Computed values

DFT (r2SCAN) run on CaZrTaIr2 (I-4m2) finished: shear modulus of elasticity = 46.1 GPa, Young's modulus = 125 GPa, Poisson ratio = 0.36, calculated density = 10.8 g/cc, bulk modulus B = 146 GPa, elastic anisotropy (universal index) = 0.33